Calculated properties

a peroxide-type STH defect (q = +2) in a-InGaZnO$_4$ (3 K/ps quench) (located within a few Å of an O atom contributing to the VBM, whose bonds were originally 1.82 Å to Ga and 1.89 and 1.90 Å to Zn) was studied in HISS (remark: a learned potential made the glass; not checked against measurements, and a related check on crystals missed; a single hole may be bound too weakly; one site in one model; includes a lasting rearrangement of the glass), where its effective correlation energy U_eff equals -0.26 eV. Within HSE06, a Si vacancy near the interface of SiO2 on the polar faces of 4H-SiC (model 4) (3.8 Å beneath the SiO$_2$-covered (000$\bar{1}$) C face of 4H-SiC, interface 2, site coordinated to 4 C) (remark: one site in one model; this method missed its lab check) is found to have a U_eff (q = -2) of 0.45 eV and a U_eff (q = -3) of 0.48 eV.